With PBE+U, we obtain for monoclinic VAu2AgO4 (space group No. 15) a cell parameter a of 11.30 Å, a lattice parameter b of 5.392 Å, a lattice constant c of 10.58 Å and a β angle of the conventional unit cell of 122.0 deg.
With PBE, we obtain for trigonal AlGaInP3 (space group No. 156) a cell parameter a of 3.995 Å, a lattice constant c of 9.827 Å, a volumetric mass density of 3.721 g/cc and an avg. NN distance r_NN of 2.410 Å.
With PBE+U, we obtain for triclinic Mn3V2Sr5O15 (space group No. 1) a cell parameter a of 5.557 Å, a lattice parameter b of 5.600 Å and a lattice constant c of 12.25 Å.
In experiments on SiO2 (P41212), a = 4.978, c = 6.948 Å (α-cristobalite) and the density is 2.26 g/cm³ (cristobalite, X-ray density, phase in fly ash sintered at 1200 C, X-ray diffraction). With PBEsol, we obtain for low cristobalite (silica) a cell parameter a of 5.032 Å, a lattice constant c of 7.017 Å, a volumetric mass density of 2.246 g/cc, an avg. NN distance r_NN of 1.619 Å and a shortest Si–X distance (X any atom) of 1.619 Å.